Q: What does r²SCAN give for AgCaGe [P-62m, #189] ((0001) biaxial strain, ε∥ = +1.5%, ε⊥ = 0)?
A: The theoretical bandgap energy is 0.00 eV.

Experiment gives unstrained TiO2 (rutile, P42/mnm) a band gap of 3.0 eV (direct).
Task: estimate the GFN1-xTB (tight binding) result for rutile TiO2 (uniaxial [001] strain of -1.6%).
Answer: theoretical bandgap energy 1.53 eV